Calculated properties

When the reaction [I]* + Ru(EtCp)2 → EtCp* + [I]Ru(EtCp) (Ru(EtCp)2 = bis(ethylcyclopentadienyl)ruthenium) at a full inhibitor layer of iodoethane (bound by EtI → C2H5* + I*; 1.7 per nm²) on TiN (100), bare (in-plane cell area 1.78 nm², pressure of the gas 10 Pa) is calculated with transition-state theory on optB88-vdW//r2SCAN+rVV10 (remark: not checked against measurements; no saddle was found; the products lie above the transition state; with estimated vibrations), the log10 of the net rate per site in s⁻¹, ignoring competing reactions (150 °C) is -26.0, the log10 of the net rate per site in s⁻¹, ignoring competing reactions (250 °C) is -17.8 and the log10 of the net rate per site in s⁻¹, ignoring competing reactions (350 °C) is -12.3.
When the reaction Mo(cht)(CO)3 → Mo(cht)(CO)2* + CO* (Mo(cht)(CO)3 = tricarbonyl(cycloheptatriene)molybdenum) at a full inhibitor layer of acetic acid (bound by AcOH → C2H3O* + O* + ½ H2; 3.9 per nm²), less one molecule per cell, on clean Mo(110) surface (in-plane cell area 1.54 nm², pressure of the gas 10 Pa) is calculated with transition-state theory on optB88-vdW//r2SCAN+rVV10 (remark: not checked against measurements; a higher saddle may lie on the way; the product can fall back, so it assumes a further step that takes 1 s; with estimated vibrations), the log10 of the net rate per site in s⁻¹, ignoring competing reactions (150 °C) is 0.3, the log10 of the net rate per site in s⁻¹, ignoring competing reactions (250 °C) is -1.6 and the log10 of the net rate per site in s⁻¹, ignoring competing reactions (350 °C) is -4.1.
When the reaction Ru(chd)(CO)2* + H2 → Ru(chd)(CO)(H2)* + CO on amorphous MoO3 with 4.1 OH per nm² (a model of molybdenum's native oxide), carrying the product of Ru(chd)(CO)3 → Ru(chd)(CO)2* + CO (1.46 nm² cell, gas at 10 Pa) is calculated with transition-state theory on rev-vdW-DF2//r2SCAN+rVV10 (remark: not checked against measurements; an approximate top, which may be no true saddle; one patch of a glass that a learned potential made; the precursor's own reaction is doubtful; with estimated vibrations), the log10 of the net rate per site in s⁻¹, ignoring competing reactions (150 °C) is -16.0, the log10 of the net rate per site in s⁻¹, ignoring competing reactions (250 °C) is -12.5, the log10 of the net rate per site in s⁻¹, ignoring competing reactions (350 °C) is -10.1 and the log10 of the net rate per site in s⁻¹, ignoring competing reactions (450 °C) is -8.3.
When the reaction Ru(tmm)(CO)3 → Ru(tmm)(CO)2* + CO* (Ru(tmm)(CO)3 = tricarbonyl(trimethylenemethane)ruthenium) at a full inhibitor layer of 1-hexene (bound by BuCHCH2 → C6H11* + ½ H2; 4.4 per nm²) on clean Ru(0001) surface (in-plane cell area 1.57 nm², pressure of the gas 10 Pa) is calculated with transition-state theory on r2SCAN+rVV10 (remark: not checked against measurements; an unconfirmed saddle; the inhibitors move aside, over an unknown barrier; the product can fall back, so it assumes a further step that takes 1 s; the top may be a constrained point on the way into the layer; with estimated vibrations), the log10 of the net rate per site in s⁻¹, ignoring competing reactions (150 °C) is -10.9, the log10 of the net rate per site in s⁻¹, ignoring competing reactions (250 °C) is -11.6 and the log10 of the net rate per site in s⁻¹, ignoring competing reactions (350 °C) is -12.0.
We ran transition-state theory on ωB97M-V//r2SCAN+rVV10 on the reaction F* + Hf(MeCp)2Me(OMe) → Me* + Hf(MeCp)2F(OMe) (Hf(MeCp)2Me(OMe) = methoxo(methyl)bis(methylcyclopentadienyl)hafnium) on amorphous SiO2 with 4.1 F per nm² (1.45 nm² cell, gas at 10 Pa) (remark: r2SCAN+rVV10 missed its lab check on sticking probabilities; a lower path may exist; one patch of a glass that a learned potential made; the adsorbed molecule has a nearly broken bond; the slab has a lower form; with estimated vibrations) and found that its log10 of the net rate per site in s⁻¹, ignoring competing reactions (150 °C) is -9.4, its log10 of the net rate per site in s⁻¹, ignoring competing reactions (250 °C) is -8.5, its log10 of the net rate per site in s⁻¹, ignoring competing reactions (350 °C) is -7.8 and its log10 of the net rate per site in s⁻¹, ignoring competing reactions (450 °C) is -7.3.
We ran transition-state theory on rev-vdW-DF2//r2SCAN+rVV10 on the reaction [C8H18O3P]H* + Hf(NMe2)4 → [C8H18O3P]Hf(NMe2)3* + HNMe2 (Hf(NMe2)4 = tetrakis(dimethylamido)hafnium) at a full inhibitor layer of octylphosphonic acid (bound by OctPO3H2 → PC8H18O3* + ½ H2; 5.4 per nm²) on clean W(110) surface (in-plane cell area 1.48 nm², pressure of the gas 10 Pa) (remark: not checked against measurements; from a constrained structure, not a true saddle; the final products' energy is unknown; with estimated vibrations) and found that its log10 of the net rate per site in s⁻¹, ignoring competing reactions (150 °C) is -110.6, its log10 of the net rate per site in s⁻¹, ignoring competing reactions (250 °C) is -90.7 and its log10 of the net rate per site in s⁻¹, ignoring competing reactions (350 °C) is -77.2.
We ran transition-state theory on HSE06-D3(BJ)//r2SCAN+rVV10 on the reaction GeCl4 → GeCl3* + Cl* (opening one of the surface's Si-Si bonds) on H-terminated Si(110) (one H per top-layer Si atom) (in-plane cell area 1.25 nm², pressure of the gas 10 Pa) (remark: r2SCAN+rVV10 missed its lab check on sticking probabilities; a lower path may exist; a structure isn't fully relaxed; with estimated vibrations) and found that its log10 of the net rate per site in s⁻¹, ignoring competing reactions (150 °C) is -33.7, its log10 of the net rate per site in s⁻¹, ignoring competing reactions (250 °C) is -27.2, its log10 of the net rate per site in s⁻¹, ignoring competing reactions (350 °C) is -22.8 and its log10 of the net rate per site in s⁻¹, ignoring competing reactions (450 °C) is -19.6.
We ran transition-state theory on r2SCAN+rVV10 on the reaction [C2H6N]* + MoO2Cl2 → Cl* + [C2H6N]MoO2Cl at a full inhibitor layer of (dimethylamino)trimethylsilane (bound by SiMe3(NMe2) + F* → C2H6N* + SiC3H9F; 2.5 per nm²), less one molecule per cell, on F-terminated amorphous HfO2 (6.7 F nm⁻²) (in-plane cell area 1.19 nm², pressure of the gas 10 Pa) (remark: not checked against measurements; one patch of a glass that a learned potential made; other bonds change too; the slab has a lower form; with estimated vibrations) and found that its log10 of the net rate per site in s⁻¹, ignoring competing reactions (250 °C) is -9.2, its log10 of the net rate per site in s⁻¹, ignoring competing reactions (400 °C) is -7.3 and its log10 of the net rate per site in s⁻¹, ignoring competing reactions (550 °C) is -6.2.
When the reaction [C5H4N]* + HfCp2Me2 → Me* + [C5H4N]Hf(C5H5)2Me* (HfCp2Me2 = bis(cyclopentadienyl)dimethylhafnium) at a full inhibitor layer of pyridine (bound by pyridine → C5H4N* + ½ H2; 4.7 per nm²) on clean Cu(111) surface (in-plane cell area 1.48 nm², pressure of the gas 10 Pa) is calculated with transition-state theory on r2SCAN+rVV10 (remark: not checked against measurements; from a constrained structure, not a true saddle; the final products' energy is unknown; with estimated vibrations), the log10 of the net rate per site in s⁻¹, ignoring competing reactions (150 °C) is -57.0, the log10 of the net rate per site in s⁻¹, ignoring competing reactions (250 °C) is -46.5 and the log10 of the net rate per site in s⁻¹, ignoring competing reactions (350 °C) is -39.3.
We ran transition-state theory on r2SCAN+rVV10 on the reaction O-H* + MoCl5 → O-MoCl4* + HCl at a full inhibitor layer of (dimethylamino)dimethyl(3,3,3-trifluoropropyl)silane (bound by SiMe2(C2H4CF3)(NMe2) + H* → SiC5H10F3* + C2H7N; 1.8 per nm²) on amorphous Al2O3 with 7.2 OH per nm² (1.11 nm² cell, gas at 10 Pa) (remark: not checked against measurements; an unconfirmed saddle; one patch of a glass that a learned potential made; the slab has a lower form; with estimated vibrations) and found that its log10 of the net rate per site in s⁻¹, ignoring competing reactions (250 °C) is -4.8, its log10 of the net rate per site in s⁻¹, ignoring competing reactions (400 °C) is -4.2 and its log10 of the net rate per site in s⁻¹, ignoring competing reactions (550 °C) is -3.8.
We ran transition-state theory on r2SCAN+rVV10 on the reaction HfCl4 → HfCl3* + Cl* on bare RuO2(110) (1.18 nm² cell, gas at 10 Pa) (remark: this method missed its lab check on sticking probabilities; r2SCAN+rVV10's magnetism here may be an artefact) and found that its log10 of the net rate per site in s⁻¹, ignoring competing reactions (150 °C) is 4.2, its log10 of the net rate per site in s⁻¹, ignoring competing reactions (250 °C) is 4.1, its log10 of the net rate per site in s⁻¹, ignoring competing reactions (350 °C) is 4.1 and its log10 of the net rate per site in s⁻¹, ignoring competing reactions (450 °C) is 4.0.
When the reaction [C9H21NO3Si]H* + Ru(EtCp)2 → [C9H21NO3Si]Ru(EtCp)* + EtCpH (Ru(EtCp)2 = bis(ethylcyclopentadienyl)ruthenium) at a full inhibitor layer of (3-aminopropyl)triethoxysilane (bound by APTES → SiC9H22NO3* + H*; 1.7 per nm²) on amorphous Si3N4 with 4.3 NH2 and 4.3 NH per nm² (1.16 nm² cell, gas at 10 Pa) is calculated with transition-state theory on rev-vdW-DF2//r2SCAN+rVV10 (remark: not checked against measurements; a spectator ligand has slipped on or left its metal; an unconfirmed saddle; its edge-sharing tetrahedra may be unusually reactive; one patch of a glass that a learned potential made; the reference layer relaxed to a lower form; the separated products may be too high; the slab has a lower form; with estimated vibrations), the log10 of the net rate per site in s⁻¹, ignoring competing reactions (150 °C) is -33.9, the log10 of the net rate per site in s⁻¹, ignoring competing reactions (250 °C) is -27.7 and the log10 of the net rate per site in s⁻¹, ignoring competing reactions (350 °C) is -23.5.